First-principles data

[ωB97M-V//ωB97X-D3(BJ)] the gas-phase dissociation WOCl4(OMe2)⁺ → WCl4(OMe2)⁺ + O (remark: not checked against measurements): dissociation energy at 0 K = 3.49 eV
[LC-ωPBE-D3(BJ)/SMD//B3LYP-D4] OH⁻ attack with Si–N bond breaking at the Si(NH2)2-NH site of a Si(NH2)2NH(SiH2NH)2 ring cluster representing silicon nitride in aqueous medium, 3 further explicit waters, etchant at 1 mol/L, associative path (remark: this method missed its lab check; ωB97M-V's Si-N barriers are far below those from measured etch rates): Gibbs energy barrier at 25 °C (largest rise from the reactants or any minimum reached first) = 66.3 kJ/mol, log10 of the Eyring rate per bond in s⁻¹ (25 °C, 1 mol/L of etchant) = 1.2
[hybrid DFT (HSE06)] gamma-InSe, C in an interstitial position (C_i), with the pure elements as reservoirs (remark: a lower state may be missing; not checked against measurements): formation energy with Fermi level in mid gap = 4.87 eV, most stable charge with Fermi level in mid gap = 0.00 e, formation energy with Fermi level at valence band top (charge 0) = 4.87 eV
[HSE06 on r2SCAN+rVV10 geometries] h-BN-like Al0.67Sc0.33N with 12.5% Ti and 4.17% compensating vacancies on the cation sublattice, constrained to be planar, stress-free, one quasi-random Al24Sc16Ti6N48 cell (remark: this method missed its lab check): calculated band gap (counting any defect levels) = 2.3 eV
[r2SCAN+rVV10 + SOC] intralayer Ga interstitial in free-standing monolayer GaSe (remark: the same atoms are lower as another defect; such values missed their lab check): transition level above valence band (+1/0) = 1.30 eV, transition level below conduction band (+1/0) = 1.27 eV, transition level relative to the vacuum level (+1/0) = -4.76 eV, transition level above valence band (0/-1) = 1.68 eV, transition level below conduction band (0/-1) = 0.89 eV, transition level relative to the vacuum level (0/-1) = -4.37 eV
[rev-vdW-DF2] loss of one F atom from adsorbed CF2 to the Rh(111) surface, leaving CF* and F* (remark: not checked against measurements): reaction energy (each species adsorbed separately) = -0.68 eV
[LAK on r2SCAN geometries] a-InGaZnO (In:Ga:Zn = 1:3:6), O atom (bonded to 1 Ga and 3 Zn at 1.90 to 2.22 Å), defect-free, quenched sample 4 (remark: such values missed their lab check; a learned potential made the glass): quadrupole coupling C_Q of ¹⁷O = -2.53 MHz
[HSE06 ΔSCF on r2SCAN+rVV10 geometries] amorphous InGaZnO4 with 6.9 OH groups/nm², N atom (in C11H24N3Zr; bonded to 2 C and Zr, and to Ga of the surface) of reacted ZrCp(NMe2)3 (turned into C11H24N3Zr (with H from the slab, on Ga and O)), coverage 0.86 per nm² (remark: its lab check passed, but had no case like this; one small patch, and a learned potential made the glass; the surface is metastable, as it has a lower form; other products may be lower): core-level N 1s binding energy (from the vacuum level of the adsorbate-free surface, calibrated to one measured line) = 403.82 eV
[LC-ωPBE-D3(BJ)/SMD//B3LYP-D4 with no outer waters and a literature proton hydration energy] formation of neutral [Ru(OH)3(H2O)3] and H⁺ from the [Ru(OH)2(H2O)4]⁺ cation in water (remark: the same calculation in ωB97M-V/SMD missed its lab check; the method's mean absolute error on like measurements is 4.1 log units): pKa at 25 °C = 9.0
[ωB97M-V//ωB97X-D3(BJ)] the gas-phase dissociation CO(OH)2⁺ → HOCO + OH⁺, parent molecule: carbonic acid (remark: not checked against measurements): dissociation energy at 0 K = 6.73 eV
[HSE06 on r2SCAN+rVV10 geometries] wurtzite ZnO with 33.3% Sr on the cation sublattice, stress-free, one quasi-random Zn32Sr16O48 cell, lowest unconstrained path found for polarization reversal in 48 formula units (remark: not checked against measurements; the path passes a structure below both polar states): switching barrier = 3.6 meV per formula unit
[hybrid DFT (HSE06)] hydrogen interstitial near the interface between monoclinic HfO2(001) and amorphous SiO2, 0.6 Å into the monoclinic HfO2 from interface 2, bonded to 1 O at charge +2, bonded to 1 Hf + 1 Si at charge -1 (remark: one site in one model): net spin moment (charge state +2) = 1 μB, length of the H atom's shortest bond, to O (charge state +2) = 0.981 Å, intrinsic atomic orbital (IAO) charge of the H atom (charge state +2) = 0.41 e, largest Hirshfeld spin of one atom, on O (charge state +2) = 0.86 μB
[r2SCAN+rVV10] (0001) face of beta-Si3N4 bearing 6.0 NH2 and 6.0 NH species per square nanometre, surface N atom (bonded to 2 Si, and to Hf of the adsorbate; 1.4 Å below the adsorbate-free surface's top heavy atom) beside the adsorbed product of the step N-H* + Hf(OMe)4 → N-Hf(OMe)3* + MeOH, coverage 0.67 per nm² (remark: the product may have lower forms): shortest bond length N-Si = 1.68 Å, longest bond length N-Si = 1.69 Å, bond length N-Hf (to the adsorbate) = 2.17 Å
[DD-PBE0 on HSE06 geometries] wurtzite GaN in P6_3mc, vacancy–Fe defect pair (VN–FeGa), charge +2, spin 2, about Cs symmetry, nucleus: Ga with 4 N at 1.94 to 1.96 Å, 3.2 Å from the atom with the most spin, mean of 2 alike (remark: the sign means little, as η is near 1): quadrupole coupling eQVzz/h of ⁶⁹Ga = 5.71 MHz
[r2SCAN with HSE06 band edges] zinc blende GaAs, Ta in an interstitial position (Ta_i) (remark: a lower state may be missing; spin-orbit coupling matters here, and is left out; less sure for a partly filled d or f shell): transition level above valence band (+2/+1) = 0.82 eV, transition level below conduction band (+2/+1) = 0.54 eV, transition level above valence band (+1/0) = 1.19 eV, transition level below conduction band (+1/0) = 0.16 eV
[RPBE//r2SCAN+rVV10] bare r-TiO2(110) (r = rutile), etch step *TiBr + HBr(g) → *TiBr-Br + H (on 1 O) (HBr splitting its H-Br bond; once the site has reacted with 1 HBr), 1.15 nm² cell (remark: not checked against measurements; sensitive to the slab's thickness): adsorption energy before reaction (negative if bound) = 0.25 eV
[r2SCAN-D4//PBE0-D3(BJ)] gas-phase reaction Co(acac)3 + H2O → Co(OH)(acac)2 + Hacac, acac: acetylacetonato (remark: not checked against measurements; a ground state's spin is unsure): reaction enthalpy at 298 K = 130.4 kJ/mol
[LAK ΔSCF on r2SCAN geometries] a-InGaZnO (In:Ga:Zn = 3:1:1), In atom (with a share of the trapped electrons; neighbours O at 2.06, 2.24 and 2.25 Å; nearest metal In at 2.89 Å; 4.09 Å from the defect) at interstitial H (charge -1; as a hydroxyl; nearest metals Zn at 2.3 Å, Zn at 2.5 Å, In at 2.5 Å, In at 2.8 Å and Ga at 3.0 Å) (remark: not checked against measurements; a learned potential made the glass; metals trap two of the electrons, and in HSE06 such forms are almost never as stable as charge +1; includes a lasting rearrangement of the glass; without the cell's charged background, about 0.2 eV higher per unit of positive charge): core-level In 3d binding-energy shift (relative to its element's mean in the defect-free film) = -0.53 eV
[DFT (r2SCAN)] amorphous Ga-Zn oxide (Ga:Zn = 1:5), O atom (bonded to 1 Ga and 2 Zn; 3.87 Å from the defect) at interstitial H (charge -1; as a hydroxyl; nearest metals Zn at 2.2 Å, Ga at 2.3 Å, Zn at 2.5 Å, Zn at 2.6 Å and Zn at 2.7 Å) (remark: such values missed their lab check; a learned potential made the glass; metals trap two of the electrons, and in HSE06 such forms are almost never as stable as charge +1; includes a lasting rearrangement of the glass): quadrupole coupling C_Q of ¹⁷O = 3.82 MHz, field-gradient asymmetry η = 0.70
[r2SCAN+rVV10 with HSE06 band edges + a hydrogenic model with r2SCAN's band mass] orthorhombic GeSe, Na incorporated on the Ge sublattice (NaGe) (remark: this method missed its lab check): transition level above valence band (0/-1) = 0.04 eV, transition level below conduction band (0/-1) = 1.31 eV
[ωB97M-V//ωB97X-D3(BJ)] gaseous BMe2(O2CH), name: (formato)dimethylborane: C 2p share of the orbital emptied by vertical ionization = 66 %, B 2p share of the orbital emptied by vertical ionization = 17 %, H 1s share of the orbital emptied by vertical ionization = 11 %, root-mean-square radius of the orbital emptied by vertical ionization = 1.7 Å
[DFT-PBEsol] TiAl intermetallic in P4/mmm, Al randomly substituted for Ti, 2.9 per 100 lattice sites, or 6% of the Ti sites: root-mean-square displacement of the atoms from their lattice sites = 0.04 Å, largest principal strain against the perfect crystal at equal volume (in any cell, uncertain by up to 2 points) = 0.4 %
[r2SCAN+rVV10 on rev-vdW-DF2 geometries] bare Co(0001), ordered monolayer of the thiol C4H10S (R-SH → RS* + ½ H2, R = butyl), 3.81 molecules per nm², 1 per cell (remark: not checked against measurements): reaction energy per molecule (from the uncoated surface and the gas, negative if favourable) = -1.99 eV, work function of the uncoated surface = 5.12 eV
[ωB97M-V//ωB97X-D3(BJ)] the gas-phase dissociative ionization e⁻ + BBrI2 → BI2 + Br⁺ + 2 e⁻ (remark: not checked against measurements): thermochemical threshold energy at 0 K = 15.90 eV